{"formula": "decomposition of adsorbed CCHCHCC(C)O to adsorbed CHCHCC(C)O and adsorbed atomic carbon on the Ir(211) surface", "xc": "harmonic transition-state theory on optB88-vdW//rev-vdW-DF2", "remark": "the same calculation in rev-vdW-DF2 missed its lab check on barriers", "lg(k_fwd/s⁻¹) at 200 °C": 0.9, "lg(k_fwd/s⁻¹) at 300 °C": 3.1, "lg(k_fwd/s⁻¹) at 400 °C": 4.6, "common logarithm of the rate constant of the back reaction in s⁻¹ per site, at 300 °C and unit coverages": 2.6}
{"formula": "a-HfO2 with an OH site density of 6.7 sites/nm²", "case": "methoxo(methyl)bis(methylcyclopentadienyl)hafnium adsorbed on a full inhibitor layer of trimethoxy(propyl)silane (bound by Si(nPr)(OMe)3 + H* → SiC5H13O2* + CH4O; 2.5 per nm²), 1.19 nm² cell, gas at 10 Pa", "xc": "transition-state theory on optB88-vdW//r2SCAN+rVV10", "remark": "not checked against measurements; one patch of a glass that a learned potential made; with estimated vibrations", "base-10 logarithm of the equilibrium fractional coverage of the intact adsorbate at 250 °C, without reactions": -5.2}
{"formula": "PdCu", "sg": "Pm-3m", "case": "1/2[1-11](110) slip", "xc": "RPBE on r2SCAN geometries", "remark": "not checked against measurements", "unstable stacking energy, atoms relaxed only perpendicular to the fault plane [mJ/m²]": 388, "generalised stacking fault energy at complete slip, with relaxation restricted to the normal direction [mJ/m²]": 142}
{"formula": "aluminum nitride", "case": "N(i)–N(i) pair, in its lowest form at each charge", "xc": "HSE06", "remark": "not checked against measurements", "relaxation volume in charge state +1 with the Fermi level at the valence band maximum [Å^3]": 18.3, "relaxation volume of the defect with charge +1, electron chemical potential at the CBM [Å^3]": 25.3, "rate of change of the formation energy with equibiaxial tensile strain in (001), charge +1, Fermi level at the top of the valence band [meV/%]": -448, "strain derivative of the defect formation energy for uniaxial stress along [100] (tensile strain positive), charge state +1, EF at the VBM, minimum over defect orientations [meV/%]": -243, "maximum strain derivative of the defect formation energy over orientations, uniaxial tension along [100], charge state +1, Fermi level at the VBM [meV/%]": -11}
{"formula": "amorphous 3:1:2 indium-gallium-zinc oxide", "case": "In atom (bonded to 6 O; 3.69 Å from the defect) at an O vacancy holding one H (charge +1; as H on metal; the missing O was bonded to 2 In, 1 Ga and 1 Zn; nearest metals Zn at 1.8 Å, In at 2.0 Å, In at 2.1 Å, Ga at 2.8 Å and Ga at 3.5 Å)", "xc": "LAK on r2SCAN geometries", "remark": "such values missed their lab check, which had only other elements; a learned potential made the glass", "¹¹⁵In C_Q [MHz]": 96}
{"formula": "H3PO4-assisted hydrolysis of the Si–O bond in the SiO2 cluster model Si(OH)3-OSiH3 in aqueous solution", "case": "3 further explicit waters, etchant at 1 mol/L, an alternative to the lowest path found, associative path", "xc": "r2SCAN-D4/SMD//B3LYP-D4", "remark": "this method missed its lab check", "Gibbs free energy barrier at 25 °C (largest rise from the reactants or any preceding minimum) [kJ mol⁻¹]": 73.7}
{"formula": "an O vacancy with added Cl near the interface of amorphous HfO2 on amorphous InGa3Zn2O8", "case": "0.2 Å into the amorphous HfO2 from interface 1", "xc": "HISS", "remark": "one site in one model; includes a wider rearrangement of the stack; a lower structure may be missing; not checked against measurements", "binding energy of Cl relative to a free Cl atom (positive if bound), Fermi level at the VBM of amorphous InGa3Zn2O8 [eV]": -1.18, "energy released on binding a free Cl atom, with the Fermi level at mid-gap of amorphous InGa3Zn2O8 [eV]": 0.72, "binding energy with respect to atomic Cl (positive = exothermic binding) at EF = EC of amorphous InGa3Zn2O8 [eV]": 2.63}
{"formula": "NH2/NH-terminated amorphous Si3N4 (4.3 NH2/nm², 4.3 NH/nm²)", "case": "HfCl4 adsorbed on a full inhibitor layer of hexafluoroacetylacetone (enol) (bound by Hhfac + NH2* → C5HO2F6* + NH3; 1.7 per nm²), less one molecule per cell,, 1.16 nm² cell", "xc": "transition-state theory on ωB97M-V//r2SCAN+rVV10", "remark": "not checked against measurements; one patch of a glass that a learned potential made; the slab has a lower form; with estimated vibrations", "activation energy for molecular desorption from the Arrhenius equation at 250 °C [eV]": 2.03, "common logarithm of k_des in s⁻¹ for the molecularly adsorbed species leaving intact at 150 °C": -6.8, "common logarithm of k_des in s⁻¹ for the molecularly adsorbed species leaving intact at 250 °C": -2.1, "common logarithm of k_des in s⁻¹ for the molecularly adsorbed species leaving intact at 350 °C": 1.0}
{"formula": "Cl2 adsorbed on 4H-SiC(0001) with monolayer OH termination of the top Si atoms", "case": "coverage 1.02 per nm², intact", "xc": "rev-vdW-DF2//r2SCAN+rVV10", "remark": "not checked against measurements; an idealized termination", "adsorption energy (negative if bound) [eV]": -0.23}
{"formula": "one Mn atom on free-standing monolayer 1H-MoSe2 with one Mo vacancy", "case": "where it lands", "xc": "r2SCAN+rVV10", "Bader charge of Mn [e]": 0.93, "Hirshfeld-partitioned spin magnetization on Mn [Bohr magnetons]": 2.37, "net magnetic moment (spin) [Bohr magnetons]": 1, "r_min(Mn–Se) [Å]": 2.42}
{"formula": "surface reaction Ta(NH)F5(ads) → Ta(HF)NF4(ads) on N-terminated ε-TaN(10-11)", "xc": "harmonic transition-state theory on RPBE//rev-vdW-DF2", "remark": "a lower path, on which other bonds change too, may exist; the barrier may be far too high, as the path may not begin at the reactant's lowest pose; only an estimate, as no saddle converged", "lg(k_fwd/s⁻¹) at 200 °C": -4.1, "lg(k_fwd/s⁻¹) at 300 °C": -1.0, "lg(k_fwd/s⁻¹) at 400 °C": 1.3, "log10 of the reverse rate constant in s⁻¹ at 300 °C": 4.7}
{"formula": "the gas-phase reaction Ag(MeCp) → Ag + MeCp", "xc": "CCSD(T)//PBE0-D3(BJ)", "remark": "not checked against measurements", "BDE at 298 K [kJ mol⁻¹]": 146.8}